{"compound": "amorphous HfO₂ with 6.7 OH per 100 Å² of surface", "system": "reaction O-H* + HfCl4 → O-HfCl3* + HCl at a full inhibitor layer of benzotriazole (bound by benzotriazole + OH* → C6H4N3* + H2O; 4.2 per nm²), less one molecule per cell,, surface cell area 1.19 nm², p = 10 Pa", "method": "transition-state theory on HSE06-D3(BJ)//r2SCAN+rVV10", "remark": "not checked against measurements; an unconfirmed saddle; one patch of a glass that a learned potential made; with estimated vibrations", "activation energy for reaction out of the adsorbed state from the Arrhenius equation at 250 °C [eV]": 0.92, "log10 of the first-order rate constant for reaction of the adsorbed species, in s⁻¹, at 250 °C": 4.2, "log10 of the reactive sticking coefficient at 250 °C": -4.1}
{"compound": "hydrogen-terminated silicon (110) surface with one H atom on each topmost Si", "system": "methoxo(methyl)bis(methylcyclopentadienyl)hafnium adsorbed, surface cell area 1.25 nm², p = 10 Pa", "method": "transition-state theory on optB88-vdW//r2SCAN+rVV10", "remark": "not checked against measurements", "log10 of the equilibrium fractional coverage by the intact molecule at 250 °C, ignoring reactions": -7.2}
{"compound": "amorphous Si3N4 with 4.3 NH2 and 4.3 NH per nm²", "system": "reaction N-H* + Al(iBu)3 → N-Al(iBu)2* + isobutane (Al(iBu)3 = triisobutylaluminium), 2.33 nm² cell, gas at 10 Pa", "method": "transition-state theory on r2SCAN+rVV10", "remark": "this method missed its lab check on sticking probabilities; a lower path may exist; its edge-sharing tetrahedra may be unusually reactive; one patch of a glass that a learned potential made; the slab has a lower form", "log₁₀ of the net reaction rate per surface site (s⁻¹) at 150 °C, side reactions ignored": -1.9, "log₁₀ of the net reaction rate per surface site (s⁻¹) at 250 °C, side reactions ignored": 0.5, "log₁₀ of the net reaction rate per surface site (s⁻¹) at 350 °C, side reactions ignored": 1.4, "log₁₀ of the net reaction rate per surface site (s⁻¹) at 450 °C, side reactions ignored": 0.6}
{"compound": "O-terminated TiN(111) with 1 ML O on the sites of the next N layer and H on 1/3 of the O atoms", "system": "reaction O-H* + Ru(EtCp)2 → O-Ru(EtCp)* + EtCpH (Ru(EtCp)2 = bis(ethylcyclopentadienyl)ruthenium) at a full inhibitor layer of 3-hexyne (bound by hexyne + H* → C6H11*; 3.1 per nm²), less one molecule per cell,, 1.62 nm² surface unit cell", "method": "rev-vdW-DF2//r2SCAN+rVV10", "remark": "not checked against measurements", "E(adsorbed products) − E(separated reactants) [eV]": 1.71, "ΔE_rxn (separated reactants → separated products) [eV]": 1.63}
{"compound": "amorphous WO₃ with 4.1 × 10¹⁴ OH/cm² (model of W native oxide)", "system": "reaction O-H* + HfCl4 → O-HfCl3* + HCl at a full inhibitor layer of butylphosphonic acid (bound by BuPO3H2 + OH* → PC4H10O3* + H2O; 1.4 per nm²), less one molecule per cell,, 1.46 nm² surface unit cell", "method": "r2SCAN+rVV10", "remark": "not checked against measurements; one patch of a glass that a learned potential made", "ETS − E(separated reactants) [eV]": -0.62, "ETS − EIS, with the adsorbed state as initial state (IS) [eV]": 0.55, "shift of the transition-state energy by the inhibitor, inhibited less uninhibited surface, each at its best site [eV]": 0.21, "E(adsorbed products) − E(separated reactants) [eV]": -0.98, "ΔE_rxn (separated reactants → separated products) [eV]": -0.91}
{"compound": "bare rhodium(111)", "system": "bis(ethylcyclopentadienyl)ruthenium adsorbed on a full inhibitor layer of butanethiol (bound by BuSH → C4H9S* + ½ H2; 7.0 per nm²), 0.99 nm² surface unit cell", "method": "transition-state theory on optB88-vdW//r2SCAN+rVV10", "remark": "not checked against measurements; its electronic state is in doubt; r2SCAN+rVV10's magnetism here may be an artefact; with estimated vibrations", "decadic logarithm of the molecular desorption rate constant in s⁻¹ at 150 °C": 9.7, "decadic logarithm of the molecular desorption rate constant in s⁻¹ at 250 °C": 11.3, "decadic logarithm of the molecular desorption rate constant in s⁻¹ at 350 °C": 12.4}
{"compound": "W(110)-(2×1)-O (0.5 ML, threefold hollow sites)", "system": "reaction MoO2Cl2 → MoO2Cl* + Cl*, 1.13 nm² surface unit cell", "method": "rev-vdW-DF2//r2SCAN+rVV10", "remark": "r2SCAN+rVV10 missed its lab check on barriers; a bond of the adsorbed molecule is much longer than in the gas; a lower path may exist; a structure isn't fully relaxed; other bonds change too", "ETS − EIS, with the adsorbed state as initial state (IS) [eV]": 0.31}
{"compound": "Mo(110)-(2×1)-O (0.5 ML, threefold hollow sites)", "system": "reaction RuCp2 → Ru(C5H5)* + C5H5* (RuCp2 = bis(cyclopentadienyl)ruthenium), 1.12 nm² surface unit cell", "method": "rev-vdW-DF2//r2SCAN+rVV10", "remark": "r2SCAN+rVV10 missed its lab check on barriers; a higher saddle may lie on the way", "ETS − EIS, with the adsorbed state as initial state (IS) [eV]": 1.20, "ETS − E(separated reactants) [eV]": 0.53}
{"compound": "bare ruthenium(0001)", "system": "tricarbonyl(trimethylenemethane)ruthenium adsorbed on a full inhibitor layer of (dimethylamino)dimethyl(octyl)silane (bound by SiMe2(nOct)(NMe2) → SiC12H28N* + ½ H2; 1.9 per nm²), surface cell area 1.57 nm², p = 10 Pa", "method": "transition-state theory on optB88-vdW//r2SCAN+rVV10", "remark": "not checked against measurements; it binds more strongly between the inhibitors; with estimated vibrations", "log10 of the equilibrium fractional coverage by the intact molecule at 250 °C, ignoring reactions": -3.2}
{"compound": "bare copper(110)", "system": "MoO2Cl2 adsorbed on a full inhibitor layer of (dimethylamino)trimethylsilane (bound by SiMe3(NMe2) → SiC5H14N* + ½ H2; 1.9 per nm²), surface cell area 1.08 nm², p = 10 Pa", "method": "transition-state theory on rev-vdW-DF2//r2SCAN+rVV10", "remark": "not checked against measurements; with estimated vibrations", "log10 of the equilibrium fractional coverage by the intact molecule at 400 °C, ignoring reactions": -4.0}
{"compound": "hydroxylated (-111) surface of monoclinic ZrO₂, with 4.5 bridging OH groups per nm²", "system": "reaction Zr(NMe2)4 → Zr(NMe2)3* + NMe2* (Zr(NMe2)4 = tetrakis(dimethylamido)zirconium) at a full inhibitor layer of aniline (bound by aniline + OH* → C6H6N* + H2O; 2.3 per nm²), less one molecule per cell,, surface cell area 1.33 nm², p = 10 Pa", "method": "transition-state theory on ωB97M-V//r2SCAN+rVV10", "remark": "not checked against measurements; with estimated vibrations", "log10 of the first-order rate constant for reaction of the adsorbed species, in s⁻¹, at 250 °C": 4.8}
{"compound": "methylated amorphous SiO2 (a model of SiOCH), with 2.8 Si-CH3 and 1.4 OH per nm²", "system": "H2 adsorbed on a full inhibitor layer of butyltrihydroxysilane (bound by Si(nBu)(OH)3 → SiC4H11O3* + H*; 2.8 per nm²), 1.45 nm² cell", "method": "transition-state theory on ωB97M-V//r2SCAN+rVV10", "remark": "r2SCAN+rVV10 missed its lab check on layers' densities and losses; one patch of a glass that a learned potential made; the slab may have a lower form", "Arrhenius activation energy Ea,des for desorption of the intact molecule, T = 250 °C [eV]": 0.02, "decadic logarithm of the molecular desorption rate constant in s⁻¹ at 150 °C": 12.1, "decadic logarithm of the molecular desorption rate constant in s⁻¹ at 250 °C": 12.2, "decadic logarithm of the molecular desorption rate constant in s⁻¹ at 350 °C": 12.2, "decadic logarithm of the molecular desorption rate constant in s⁻¹ at 450 °C": 12.2}
{"compound": "disordered RuO₂ layer on Ru(0001), with 3.8 OH per nm² (a model of ruthenium's native oxide)", "system": "tetrakis(dimethylamido)molybdenum adsorbed, surface cell area 1.57 nm², p = 10 Pa", "method": "transition-state theory on optB88-vdW//r2SCAN+rVV10", "remark": "not checked against measurements; includes a change of the surface's moments; includes a rearrangement of the surface; its electronic state is in doubt; one patch of a glass that a learned potential made", "log10 of the equilibrium fractional coverage by the intact molecule at 250 °C, ignoring reactions": 0.0}
{"compound": "clean NiSi(010) facet (space group No. 62 in the Pnma setting, shortest lattice vector b)", "system": "bis(ethylcyclopentadienyl)ruthenium adsorbed on a full inhibitor layer of aniline (bound by aniline → C6H6N* + H*; 2.7 per nm²), 1.13 nm² surface unit cell", "method": "r2SCAN+rVV10", "remark": "not checked against measurements; the slab has a lower form", "molecular adsorption energy (negative if bound) [eV]": -0.98}
{"compound": "wz-CoO(0001) with 5.7 bridging OH nm⁻², as a model of the native oxide on cobalt", "system": "reaction Ru(cymene)(chd) → Ru(cymene)* + chd (Ru(cymene)(chd) = (1,3-cyclohexadiene)(p-cymene)ruthenium), 1.40 nm² surface unit cell", "method": "optB88-vdW//r2SCAN+rVV10", "remark": "not checked against measurements; this method nearly closes the oxide's gap", "E(adsorbed products) − E(separated reactants) [eV]": -0.66, "ΔE_rxn (separated reactants → separated products) [eV]": 0.11, "desorption energy of the gaseous by-product [eV]": 0.77}
{"compound": "amorphous Ta2O5 with 4.7 OH per nm², carrying the product of O-H* + Ru(acac)2(CO)2 → O-Ru(acac)(CO)2* + Hacac", "system": "reaction Ru(acac)(CO)2* + H2 → RuH(CO)2* + Hacac, 1.27 nm² surface unit cell", "method": "r2SCAN+rVV10", "remark": "one patch of a glass that a learned potential made; the precursor's own reaction is doubtful; the reference surface relaxed to a lower form; the slab has a lower form", "dTS(H–O) of the bond formed in the reaction [Å]": 1.78, "dTS(Ru–H) of the bond formed in the reaction [Å]": 2.27, "H-H distance at the transition state, for a bond that the reaction breaks [Å]": 0.77, "shorter of the two scissile ruthenium–oxygen bond distances at the transition state [Å]": 2.11, "ruthenium–oxygen distance in the transition state for the longer of the two such bonds broken in the reaction [Å]": 2.81, "lower limit of the transition-state imaginary frequency [cm^-1]": 470}
{"compound": "amorphous MoO3 with 4.1 OH per nm² (a model of molybdenum's native oxide)", "system": "reaction O-H* + Ru(EtCp)(dmpd) → O-Ru(EtCp)* + Hdmpd (Ru(EtCp)(dmpd) = (2,4-dimethylpentadienyl)(ethylcyclopentadienyl)ruthenium), 1.46 nm² cell, gas at 10 Pa", "method": "transition-state theory on r2SCAN+rVV10", "remark": "this method missed its lab check on sticking probabilities; an upper limit; from a constrained structure, not a true saddle; one patch of a glass that a learned potential made; with estimated vibrations", "log10 of the reactive sticking coefficient at 250 °C": -1.4}
{"compound": "amorphous Al₂O₃ with 7.2 OH per 100 Å² of surface", "system": "H2 adsorbed on a full inhibitor layer of 2,2,6,6-tetramethyl-3,5-heptanedione (enol) (bound by Hthd + OH* → C11H19O2* + H2O; 1.8 per nm²), 1.11 nm² surface unit cell", "method": "r2SCAN+rVV10", "remark": "one patch of a glass that a learned potential made; the slab has a lower form", "change in the cell's dipole moment on adsorption (positive if its positive end points outward) [e Å]": -0.02, "ZPE correction to E_ads [eV]": 0.08, "harmonic entropy change of adsorption, ΔS_ads(250 °C, 1 bar) [J/(mol K)]": -88}
{"compound": "bare cubic TaN(100), distorted", "system": "reaction Ta(NMe2)5 → Ta(NMe2)4* + NMe2* (Ta(NMe2)5 = pentakis(dimethylamido)tantalum), 1.54 nm² cell, gas at 10 Pa", "method": "transition-state theory on r2SCAN+rVV10", "remark": "this method missed its lab check on sticking probabilities; a higher saddle may lie on the way; a structure isn't fully relaxed; the ideal slab's distortion is peculiar to this cell; the saddle covers only part of the step; the saddle may be that of another motion", "log10 kr (reverse reaction, kr in s⁻¹) at 250 °C": -12.9, "log10 of the reactive sticking coefficient at 250 °C": 0.0}
{"compound": "bare platinum(111)", "system": "reaction Ru(EtCp)(NC4H4) → Ru(EtCp)* + NC4H4* (Ru(EtCp)(NC4H4) = (ethylcyclopentadienyl)(pyrrolyl)ruthenium), 1.07 nm² surface unit cell", "method": "rev-vdW-DF2//r2SCAN+rVV10", "remark": "not checked against measurements; its electronic state is in doubt", "ΔE_rxn (separated reactants → adsorbed products, surface annealed) [eV]": -2.40}
{"compound": "bare cobalt(0001)", "system": "reaction CoCp(CO)2 → C7H4CoO2* + H* (by C-H scission; CoCp(CO)2 = dicarbonyl(cyclopentadienyl)cobalt), surface cell area 0.84 nm², p = 10 Pa", "method": "transition-state theory on r2SCAN+rVV10", "remark": "this method missed its lab check on sticking probabilities; other bonds change too; with estimated vibrations", "log10 kr (reverse reaction, kr in s⁻¹) at 250 °C": 5.6}
{"compound": "Cu₂O(100) with 5.6×10¹⁴ cm⁻² bridging OH (copper native oxide model)", "system": "reaction O-H* + HfCl4 → O-HfCl3* + HCl at a full inhibitor layer of bis(dimethylamino)dimethylsilane (bound by SiMe2(NMe2)2 + H* → SiC4H12N* + C2H7N; 1.4 per nm²), less one molecule per cell,, surface cell area 1.43 nm², p = 10 Pa", "method": "transition-state theory on rev-vdW-DF2//r2SCAN+rVV10", "remark": "not checked against measurements; from a constrained structure, not a true saddle; the true top may be higher; with estimated vibrations", "log₁₀ of the net reaction rate per surface site (s⁻¹) at 150 °C, side reactions ignored": 4.2, "log₁₀ of the net reaction rate per surface site (s⁻¹) at 250 °C, side reactions ignored": 4.1, "log₁₀ of the net reaction rate per surface site (s⁻¹) at 350 °C, side reactions ignored": 4.1}
{"compound": "amorphous InGaZnO4 with 6.9 OH per nm²", "system": "reaction Mo(PhEt)2 → Mo(PhEt)* + PhEt (Mo(PhEt)2 = bis(ethylbenzene)molybdenum), 1.16 nm² cell", "method": "rev-vdW-DF2//r2SCAN+rVV10", "remark": "r2SCAN+rVV10 missed its lab check on barriers; a lower path may exist; crowded by its periodic images; one patch of a glass that a learned potential made; the slab has a lower form", "ETS − E(separated reactants) [eV]": 0.27}